Simulation summary

r²SCAN+rVV10 with HSE06 band edges predicts that an orthorhombic RuSb2(101)/cubic BaSnO3(100) heterostructure has a valence offset (film less substrate) of 2.81 eV and a conduction offset (film less substrate) of 0.747 eV.
r²SCAN+rVV10 with HSE06 band edges predicts that F-43m BAs(111)B on R-3m SmSI(0001) (remark: 4f levels left out) has a valence offset (film less substrate) of 1.14 eV and a conduction offset (film less substrate) of -0.282 eV.
r²SCAN+rVV10 with HSE06 band edges predicts that a cubic ZnAl2O4(100)/cubic SrTiO3(100) heterostructure, lattice match 2 has a valence offset (film less substrate) of -0.802 eV and a conduction offset (film less substrate) of 1.90 eV.
r²SCAN+rVV10 with HSE06 band edges gives Pnma SnS(100) on Pbcn AlTaO4(010) a valence offset (film less substrate) of 2.97 eV and a conduction offset (film less substrate) of -0.782 eV.
r²SCAN+rVV10 with HSE06 band edges predicts that Pbam Bi2Al4O9(100) on Fm-3m SrO(100), fit 2 has a valence offset (film less substrate) of -0.356 eV and a conduction offset (film less substrate) of -1.27 eV.
r²SCAN+rVV10 with HSE06 band edges predicts that a cubic SrZrO3(100)/tetragonal NdOBr(001) heterostructure (remark: 4f levels left out) has a valence offset (film less substrate) of 2.25 eV and a conduction offset (film less substrate) of 1.60 eV.
r²SCAN+rVV10 with HSE06 band edges gives a matlockite-type CaHBr(001)/cubic GaAs(100) heterostructure, lattice match 2 a valence offset (film less substrate) of -2.63 eV and a conduction offset (film less substrate) of 1.22 eV.
r²SCAN+rVV10 with HSE06 band edges gives a rhombohedral NaScO2(10-14)/tetragonal BaTiO3(100) heterostructure a valence offset (film less substrate) of -0.121 eV and a conduction offset (film less substrate) of 2.38 eV.
r²SCAN+rVV10 with HSE06 band edges predicts that a cubic perovskite KMgH3(110)/tetragonal SnO2(100) heterostructure has a valence offset (film less substrate) of 1.20 eV and a conduction offset (film less substrate) of 1.97 eV.
r²SCAN+rVV10 with HSE06 band edges gives a cubic FeS2(100)/tetragonal SrO2(001) heterostructure a valence offset (film less substrate) of -0.375 eV and a conduction offset (film less substrate) of -2.84 eV.
r²SCAN+rVV10 with HSE06 band edges gives P21/m PbTi3O7(100) on I-42d CuGaS2(110) a valence offset (film less substrate) of -0.830 eV and a conduction offset (film less substrate) of 0.272 eV.
r²SCAN+rVV10 with HSE06 band edges predicts that a cubic SrCl2(110)/cubic BaSnO3(110) heterostructure, lattice match 4 has a valence offset (film less substrate) of -0.357 eV and a conduction offset (film less substrate) of 3.71 eV.
r²SCAN+rVV10 with HSE06 band edges gives a tetragonal BiOBr(001)/cubic PbTiO3(100) heterostructure, lattice match 2 a valence offset (film less substrate) of -1.59 eV and a conduction offset (film less substrate) of -1.50 eV.
r²SCAN+rVV10 with HSE06 band edges gives a hexagonal Al5C3N(0001)/orthorhombic P(010) heterostructure a valence offset (film less substrate) of -0.569 eV and a conduction offset (film less substrate) of 1.34 eV.
r²SCAN+rVV10 with HSE06 band edges predicts that a hexagonal LaSeF(0001)/orthorhombic SrV2O6(100) heterostructure has a valence offset (film less substrate) of 2.14 eV and a conduction offset (film less substrate) of 0.383 eV.
r²SCAN+rVV10 with HSE06 band edges gives P-4m2 CdZnTe2(100) [zincblende (110)] on F-43m GaP(110) a valence offset (film less substrate) of 0.145 eV and a conduction offset (film less substrate) of -0.538 eV.
r²SCAN+rVV10 with HSE06 band edges predicts that a monoclinic HfSe3(10-1)/rhombohedral RbTmO2(10-14) heterostructure (remark: 4f levels left out) has a valence offset (film less substrate) of 1.37 eV and a conduction offset (film less substrate) of -2.92 eV.
r²SCAN+rVV10 with HSE06 band edges predicts that Fm-3m CaF2(110) on Fdd2 Au2O3(010), fit 2 has a valence offset (film less substrate) of -2.44 eV and a conduction offset (film less substrate) of 4.55 eV.
r²SCAN+rVV10 with HSE06 band edges gives a cubic PbTe(100)/tetragonal LaOBr(001) heterostructure a valence offset (film less substrate) of 2.96 eV and a conduction offset (film less substrate) of -1.68 eV.
r²SCAN+rVV10 with HSE06 band edges predicts that a monoclinic As2Te3(100)/cubic Ge(100) heterostructure has a valence offset (film less substrate) of -0.505 eV and a conduction offset (film less substrate) of -0.511 eV.
r²SCAN+rVV10 with HSE06 band edges gives an orthorhombic Sb2Se3(101)/rhombohedral BaTiO3(11-20) heterostructure, lattice match 2 a valence offset (film less substrate) of 2.24 eV and a conduction offset (film less substrate) of -0.0849 eV.
r²SCAN+rVV10 with HSE06 band edges gives a rhombohedral Ge4As2Te7(0001)/trigonal CaMg2Bi2(0001) heterostructure a valence offset (film less substrate) of -0.881 eV and a conduction offset (film less substrate) of -1.29 eV.
r²SCAN+rVV10 with HSE06 band edges gives a rhombohedral Bi2Se3(0001)/orthorhombic InS(100) heterostructure a valence offset (film less substrate) of 1.57 eV and a conduction offset (film less substrate) of -0.101 eV.
r²SCAN+rVV10 with HSE06 band edges gives a cubic Y2O3(110)/cubic InAs(110) heterostructure a valence offset (film less substrate) of -2.27 eV and a conduction offset (film less substrate) of 3.12 eV.